Simulation summary

Compound	Symmetry	Case	Method	Remark	Bulk modulus [GPa]
ScAl3O6	#155	R32-ordered, unlike-pair fraction 50%	rigid-ion Morse (force field)	-	254
ordered In0.5Al0.25Ga0.25Sb0.75As0.25	#8	-	DFT-PBEsol	-	50
FeCoNi2	#47	-	SevenNet-0 (machine-learned potential)	not the ground state	142
Ca3Ag3PSb2	P-6	on the lattice of Ca3Ag3PAs2	DFT-PBEsol	-	102